Computed values

r²SCAN gives ZnAgSc$_{2}$Ba (space group I4mm) a density of 4.933 g/cm³, a mean distance to the nearest neighbour of 2.938 Å, a lattice constant a of 4.809 Å, a lattice constant c of 11.66 Å and a mean distance from the Sc site to its 4 nearest neighbours of 2.874 Å.
GGA-PBEsol gives Al$_{3}$Mn$_{4}$Si (space group P4/mmm) a density of 5.707 g/cm³, a mean distance to the nearest neighbour of 2.476 Å, a lattice constant a of 2.838 Å, a lattice constant c of 11.87 Å and a mean distance from the Mn site to its first shell of neighbours of 2.590 Å.
r²SCAN gives AgAuGa2Se4 (space group P2/m) a density of 5.082 g/cm³, a mean distance to the nearest neighbour of 2.437 Å, a lattice constant a of 6.250 Å, a lattice constant b of 6.340 Å, a lattice constant c of 6.274 Å and a β of the conventional cell of 92.52 °.
HSE gives Al$_{4}$In$_{3}$Sb$_{7}$ (space group R3m) a density of 4.883 g/cm³, a mean distance to the nearest neighbour of 2.702 Å, a lattice constant a of 4.474 Å, a lattice constant c of 76.80 Å and a mean distance from the Sb site to its 4 nearest neighbours of 2.742 Å.
r²SCAN gives Cd$_{2}$Mg$_{2}$CsAs$_{3}$ (space group Pmmm) a density of 4.767 g/cm³, a mean distance to the nearest neighbour of 2.836 Å, a lattice constant a of 4.474 Å, a lattice constant b of 4.505 Å, a lattice constant c of 10.91 Å and a mean distance from the Cd site to its 8 nearest neighbours of 2.961 Å.
HSE gives CaSrNBr (space group R-3m) a density of 4.103 g/cm³, a mean distance to the nearest neighbour of 2.691 Å, a lattice constant a of 3.811 Å, a lattice constant c of 42.79 Å and a mean distance from the Br site to its 6 nearest neighbours of 3.180 Å.
r²SCAN gives ordered In$_{0.25}$Al$_{0.5}$Ga$_{0.25}$P$_{0.25}$Sb$_{0.75}$ (space group Cm) a density of 4.677 g/cm³, a mean distance to the nearest neighbour of 2.545 Å, a lattice constant a of 8.628 Å, a lattice constant b of 8.604 Å, a lattice constant c of 6.072 Å and a β of the conventional cell of 90.29 °.
r²SCAN gives TaYN$_{2}$ (space group P6$_{3}$/mmc) a density of 10.26 g/cm³, a mean distance to the nearest neighbour of 2.269 Å, a lattice constant a of 3.172 Å, a lattice constant c of 11.07 Å and a mean distance from the Ta site to its 6 nearest neighbours of 2.242 Å.
r²SCAN gives LaIr2B2 (space group Fddd) a density of 11.80 g/cm³, a mean distance to the nearest neighbour of 2.292 Å, a lattice constant a of 6.115 Å, a lattice constant b of 9.434 Å, a lattice constant c of 10.63 Å and a mean distance from the Ir site to its 4 nearest neighbours of 2.137 Å.
r²SCAN predicts that AuBa$_{2}$P (space group Fm-3m) has a density of 6.832 g/cm³, a mean distance to the nearest neighbour of 3.411 Å, a lattice constant a of 7.877 Å and a mean distance from the P site to its 8 nearest neighbours of 3.411 Å.
r²SCAN predicts that CdZnSrGeSi (space group C2) has a density of 5.663 g/cm³, a mean distance to the nearest neighbour of 2.705 Å, a mean distance from Zn to its 4 nearest neighbours of 2.671 Å and a mean distance from Cd to its 4 nearest neighbours of 2.671 Å.
r²SCAN predicts that CaGeF6 (space group R-3m) has a density of 4.089 g/cm³, a mean distance to the nearest neighbour of 1.893 Å, a lattice constant a of 6.937 Å, a lattice constant c of 6.628 Å and a shortest distance from Ca to another atom of 2.580 Å.